Computed values

Within GGA-PBEsol, the neutral V_As defect (3-fold site) in Al₂MgBa₂As₄ [#12] (relative to the pure elements, supercell of 36 atoms) is found to have an E_form of 2.9 eV.